{"formula": "Mn4Ir2Pd5Cu", "sg": "P4/mmm", "xc": "DFT-r2SCAN", "magnetic moment [μB per atom]": 0.00}
{"formula": "InGaN2", "sg": "Pna21", "xc": "DFT-r2SCAN", "magnetic moment [μB per atom]": 0.00}